{"formula": "monoclinic hafnium oxide", "case": "interstitial gold, charge 0, spin 1/2, about C1 symmetry, nucleus: O with 3 Hf at 2.12 to 2.23 Å and 1 Au at 2.26 Å, 2.26 Å from the atom with the most spin", "xc": "r2SCAN on HSE06 geometries", "remark": "this charge is never the stable one", "¹⁷O quadrupole coupling constant [MHz]": -2.80, "net unpaired spin inside the atomic Voronoi polyhedron [electrons]": 0.186}